B1 Pd1 Pt1 [P2/m] by r²SCAN -> resistivity times mean free path along worst axis 21.0 ×10⁻¹⁶ Ω m²
Hf2SbSe2 [R-3m] by r²SCAN+rVV10 -> resistivity times mean free path along worst axis 345 ×10⁻¹⁶ Ω m²
Pt4 Rh1 [R-3m] by r²SCAN -> resistivity times mean free path along worst axis 10.1 ×10⁻¹⁶ Ω m²
Ac1 Au2 In2 [I4/mmm] by r²SCAN -> resistivity times mean free path along worst axis 21.5 ×10⁻¹⁶ Ω m²
B2 Fe1 Hf2 [Cmmm] by r²SCAN -> resistivity times mean free path along worst axis 30.2 ×10⁻¹⁶ Ω m²
In11 La3 Pd1 [P4/mmm] by r²SCAN -> resistivity times mean free path along worst axis 31.6 ×10⁻¹⁶ Ω m²
MgCu8In3 [R3m] by r²SCAN -> resistivity times mean free path along worst axis 10.9 ×10⁻¹⁶ Ω m²
Br3 F5 Pu3 [P-62m] by r²SCAN+U -> resistivity times mean free path along worst axis 907 ×10⁻¹⁶ Ω m², spin polarisation of current 100 %